| Compound | Space group | System | Theory | Remark | Result |
|---|---|---|---|---|---|
| GeSi3 | C2 | - | GGA-PBE | - | DOS within ~0.4 eV of EF 0.131 states/eV per atom |
| trigonal MoS2Se2Ti | P3m1 | neutral Mo vacancy defect (VMo), 24-atom cell, from the pure elements | PBE+D3(BJ) | - | formation energy E_f 5.48 eV |
| monoclinic Al4Ni3 | C2/m | - | GGA-PBEsol | doubtful: it includes the strain energy of another functional's geometry | heat of formation -0.41 eV per atom |
| monoclinic sodium stannate | C2/c | - | GGA-PBEsol | - | Sn–neighbour distance averaged over the 6 closest atoms 2.109 angstrom |
| hexagonal MoN2V | P63/mmc | (10-10) face, 9.7 Å film | GGA-PBE | - | DOS within ~0.2 eV of EF 0.582 states/eV per atom |
| CdI2 | - | sheet, under +1% of biaxial strain in its plane | HSE | - | electron affinity (EA) 3.45 eV |
| L21 Cu2InLu | - | (110) face, 4.6 Å film | GGA-PBEsol | - | E_vac − EF 3.73 eV |
| hexagonal ordered Ta0.5Nb0.5N | P-6m2 | - | GGA-PBEsol | - | min. optical phonon freq. at Γ (imag. as negative) 183.9 cm⁻¹ |
| orthorhombic Al2As3Ga | Imm2 | (010) face, 12.2 Å film | SCAN | - | E_vac − E_VBM 5.39 eV |
| GeSi7 | R3 | Al substituting for Si (site 1 of 3), under -1.5% of biaxial strain in the (0001) plane ({111} on the underlying cubic axes), 1 in 28 | DFT-LDA | doubtful: it includes the strain energy of another functional's geometry | ΔE_sub 0.19 eV |
| trigonal GaN3Sc2 | P-3m1 | (10-10) face, 5.5 Å film | GGA-PBE | - | electron affinity (EA) 3.33 eV |
| monoclinic MoNbS6W | Cm | - | DFT-LDA | - | DOS within ~0.2 eV of EF 0.341 states/eV per atom |